{"formula": "In2SbBi", "sg": "#99", "case": "(110)-plane biaxial strain: +2.4%", "xc": "PBE+D3(BJ)", "volume [Å³ per atom]": 29.3}